Calculated properties

When a neutral Bi monovacancy in BaBiBS₄ (C2/m, #12) (Bi-rich limit) is calculated with r2SCAN+rVV10, the formation enthalpy is 3.0 eV.
When SrAuGa (Imm2, #44) is calculated with r2SCAN+rVV10, the calculated energy band gap is 0.0 eV.
We ran RPA, on RPBE's structures on the (111) surface of ScPd6Sn (Fm-3m) (sites: 1) and found that its ΔE_ads of OH at the RPA level is -0.83 eV.
We ran DFT (r2SCAN) on ordered ScIn₀.₇₅Al₀.₂₅ (P4/mmm, #123) and found that its volume per atom is 22 Å3/atom.
When Ga16Al16BiAs31 (Fmm2) is calculated with HSEsol, the calculated Eg (with SOC) is 1.53 eV, the theoretical density is 4.67 g/cm³ and the energy above the lowest-energy combination of other phases is 13 meV/atom.
When a (101)-oriented Nd₃SbO₇ surface (Cmcm, #63) is calculated with DFT (r2SCAN) (remark: 4f levels left out), the electron affinity χ from a semilocal functional is 2.49 eV and the ionization potential (semilocal DFT) is 6.13 eV.
We ran DFT (r2SCAN) on La₃P₂Se (P3̄m1, #164) and found that its theoretical density is 5.49 g/cm³, its energy above the lowest-energy combination of other phases is -3 meV/atom, its E_coh is 5.55 eV atom⁻¹ and its electronic density of states at the Fermi level N(EF) is 0.27 per eV per atom.
When Sr₉Ni₇O₂₁ (R3̄c, #167) is calculated with r2SCAN+U, the bulk modulus K is 117 GPa.